TiTa₂Ge₃Si₃ (#5), (001)-oriented surface, 20.0 Å thin film / PET-OMat-S (machine-learned potential) / surface energy σ 1.7 J/m^2
Ge₄RuP₄ (#1), S replacing P (site 4 of 4), site fraction 1/16 / HSE06 / calculated largest Eg near the Fermi energy 1.752 eV / calculated occupied-unoccupied gap 0.000 eV